DFT results

Formula; Space group; Functional; Result
C₉H₄ClErN₂O₈; P1̄; r2SCAN+rVV10; "in-plane effective electron mass m*e,∥ 15 m0; density of states effective mass for electrons 8.8 m0; effective density of states in the conduction band at 300 K 6.6e+20 cm^-3; energy separation to the next conduction band 0.12 eV; hole effective mass mp* 13 m0; in-plane hole mass 10 m0"
MgTiCoIr; F4̄3m; r²SCAN; "free-carrier plasma frequency 2.87 eV; Fermi velocity vF (rms) 3.69 ×10⁵ m/s; resistivity–mean free path product (ρλ) 23.6 ×10⁻¹⁶ Ω m²"